Computed values

At the r²SCAN level, LiEuP4O12 (C2/c) shows a magnetisation of 0.31 T.

At the r²SCAN level, NiPd2Pt3 (C2/c, monoclinic) shows a magnetisation of 0.37 T and a spin polarisation at Fermi level of -37 %.

At the r²SCAN level, Ti3NbV8 (R3m, rhombohedral) shows a magnetisation of 0.21 T and a spin polarisation at Fermi level of -37 %.

At the r²SCAN level, Sc6CSe2 (P21/c, monoclinic) shows a magnetisation of 0.043 T and a spin polarisation at Fermi level of 5 %.

At the r²SCAN level, Sc2Fe3Ge4 (Fmmm, orthorhombic) shows a magnetisation of 0.54 T and a spin polarisation at Fermi level of 21 %.

According to r²SCAN+rVV10, Rb4N2Cl3 (C2/c, monoclinic) has a magnetisation of 0.042 T.

At the r²SCAN level, Cs4CaPu3O12 (Im-3m, cubic) shows a magnetisation of 0.21 T.

According to r²SCAN, Li3Pa3USe8 (R-3m, rhombohedral) has a magnetisation of 0.24 T and a spin polarisation at Fermi level of 100 %.

At the r²SCAN level, V6Rh5Pd (Pm, monoclinic) shows a magnetisation of 0.015 T and a spin polarisation at Fermi level of 6 %.

According to r²SCAN, Mg3Ni2Pd (P4/mmm, tetragonal) has a magnetisation of 0.068 T and a spin polarisation at Fermi level of 25 %.

At the r²SCAN level, LaRh2AsP (P4/nmm) shows a magnetisation of 0.052 T and a spin polarisation at Fermi level of 16 %.

At the r²SCAN level, Cs2CeCu3F12 (R-3m, rhombohedral) shows a magnetisation of 0.038 T.

At the r²SCAN+rVV10 level, CsAgPuSeS2 (P21/m, monoclinic) shows a magnetisation of 0.27 T and a spin polarisation at Fermi level of 63 %.

According to r²SCAN, Fe2GaSi (P4/mmm, tetragonal) has a magnetisation of 0.073 T and a spin polarisation at Fermi level of -58 %.

At the r²SCAN+rVV10 level, Na2Mn2PaTe6 (C2/m, monoclinic) shows a magnetisation of 0.31 T and a spin polarisation at Fermi level of 100 %.

According to r²SCAN+rVV10, Yb(IO3)3·2H2O (P-1, triclinic) has a magnetisation of 0.051 T.